DFT results

Cu2BiAgF8 (No. 97) by HSE → calculated least direct gap 3.95 eV, calculated band gap with spin-orbit coupling 3.70 eV